Calculated properties

gaseous MoO(OMe), name: methoxooxomolybdenum
functional: ωB97M-V without VV10//ωB97X-D3(BJ)
dipole moment: 2.97 D

diamond cubic Si
functional: r2SCAN
distance from Si to Si (the 4 nearest Si): 2.36 Å
stretching force constant between Si and Si (the 4 nearest Si): 7.8 eV/Å²